Simulation summary

We ran r²SCAN+U on AgNiPdF6 [P42nm] and found that its d ln μ/d ln V of the magnetic moment μ is 0.02 and its bulk modulus is 106 GPa.